Computed values

| crystal | space group | case | functional | E$_{surf}$ [J/m²] |
|---|---|---|---|---|
| Au3CuSn4 | C2/m | (100) surface, 5.4 Å film | DFT (PBEsol) | 1.0 |
| Co2NiCu2 | Immm | (001) surface, 12.4 Å film | EAM (force field) | 2.3 |
| beta-Ga$_{2}$O$_{3}$ (100) | - | t$_{film}$ = 6.1 Å | revPBE+D3(BJ) | 0.9 |
| L12 Fe3Ni | Pm-3m | (111) surface, 10.0 Å film | DFT (PBEsol) | 2.6 |